| compound | case | functional | remark | binding energy of H relative to an interstitial H 5.6 Å into the amorphous SiO₂, EF at the valence-band maximum of Si (positive = bound) [eV] | H binding energy, EF at the center of the Si band gap, reference interstitial H 5.6 Å into amorphous SiO₂, positive when bound [eV] | binding energy of H relative to an interstitial H 5.6 Å into the amorphous SiO₂, EF at the conduction-band minimum of Si (positive = bound) [eV] |
|---|---|---|---|---|---|---|
| O dangling bond (backed by one Si) with added H near the interface of SiO2 on Si(001) under 1.5% biaxial compression | within non-crystalline SiO₂, 5.4 Å from interface no. 1 | r2SCAN | one site in one model; a nearby site is lower; a lower state of another sort isn't counted; a lower structure may be missing; the same calculation in HSE06 missed its lab check | 3.53 | 3.53 | 3.53 |